DFT results

Within r2SCAN+D3(BJ), MoPtS2Se2 in P-6m2, no. 187 is found to have an electronic density of states near the Fermi level (within about 0.2 eV) of 0.457 states/eV per atom.
Within r2SCAN meta-GGA, AgCuIn2S4 in I-42m, no. 121 is found to have a wavenumber of the lowest-lying optical phonon at the Brillouin zone centre (negative if imaginary) of 48.46 cm^-1, a Tr(κ_L)/3 at 300 K of 3.038 W/m·K, a phonon thermal conductivity perpendicular to the c-axis at 300 K of 3.237 W/m·K and a Tr(κ_L)/3 at 300 K with zero isotopic mass variance of 3.049 W/m·K.